DFT results

When a Sc_Zn center in cubic ZnS (charge +1) is calculated with r²SCAN (remark: such values missed their lab check, which had only other elements), the mean initial-state S 2p binding energy shift of 4 atoms at 2.4 Å from the defect centre, relative to the pristine crystal is 0.46 eV and the mean initial-state Zn 2p binding energy shift of 11 atoms at 3.9 Å from the defect centre, relative to the pristine crystal is 0.45 eV.
When N on S's site next to Ta on W's site in 2H-WS2 [P63/mmc] (2H polytype, at the measured lattice, charge 0) is calculated with r²SCAN (remark: such values missed their lab check, which had only other elements), the mean initial-state S 2p binding energy shift of 2 atoms at 4.0 Å from the defect centre, relative to the pristine crystal is -0.14 eV and the initial-state chemical shift of the tungsten 4f binding energy for one atom 4.1 Å from the centre of the defect, referenced to the perfect lattice is -0.12 eV.
We ran r²SCAN on a Nb_Mo center in molybdenite (MoS2) [P6_3/mmc, no. 194] (2H polytype, at the measured lattice, charge -1) (remark: such values missed their lab check, which had only other elements) and found that its mean initial-state S 2p binding energy shift of 6 atoms at 2.4 Å from the defect centre, relative to the pristine crystal is -0.70 eV, its mean initial-state Mo 3d binding energy shift of 6 atoms at 3.2 Å from the defect centre, relative to the pristine crystal is -0.49 eV and its mean initial-state S 2p binding energy shift of 3 atoms at 4.0 Å from the defect centre, relative to the pristine crystal is -0.39 eV.